Computed values

Cs2MoOBr5 (I4mm, tetragonal) | PBEsol | direction-averaged hole mass mh (harmonic mean) 2.116 m_e | max. atomic spin moment ms 0.435 Bohr magnetons
Cu3AgNb4O12 (P1, triclinic) | SG4 (remark: doubtful) | direction-averaged hole mass mh (harmonic mean) 2.572 m_e
tristrontium aluminate (I4/mmm, tetragonal) | r²SCAN+D4 | direction-averaged hole mass mh (harmonic mean) 1.089 m_e
ordered W0.5Mo0.5SeTe (C2/m, monoclinic) | vdW-DF2 | direction-averaged hole mass mh (harmonic mean) 1.237 m_e
ordered W0.6Mo0.4S2 (Cm, monoclinic) | r²SCAN+D3(BJ) | direction-averaged hole mass mh (harmonic mean) 0.675 m_e
Mg4BeZnS4Se2 (Amm2, orthorhombic) | HSE06 (remark: doubtful) | direction-averaged hole mass mh (harmonic mean) 0.551 m_e
W3Se4STe (P1, triclinic) | r²SCAN+D3(BJ) | direction-averaged hole mass mh (harmonic mean) 0.850 m_e | ΔE_mix vs. Cm W3S5Te and Cm W3Se5Te 1.988 meV per atom
BiSb5SeTe8 (Cm, monoclinic), sheet, 1L | rVV10 | direction-averaged hole mass mh (harmonic mean) 0.562 m_e
ordered Cs0.5Rb0.5BrF6 (R-3m, rhombohedral) | r²SCAN (remark: doubtful) | direction-averaged hole mass mh (harmonic mean) 8.710 m_e
ordered Hf0.5Zr1.5Ni2GaSb (C2, monoclinic) | r²SCAN (remark: doubtful: two programs disagree under PBEsol) | direction-averaged hole mass mh (harmonic mean) 0.674 m_e
CsRbNa4AsP (C2) | r²SCAN (remark: doubtful) | direction-averaged hole mass mh (harmonic mean) 1.202 m_e
ordered Cd0.8Hg0.2S0.6Te0.4 (Cm, monoclinic) | r²SCAN+D4 (remark: doubtful) | direction-averaged hole mass mh (harmonic mean) 0.216 m_e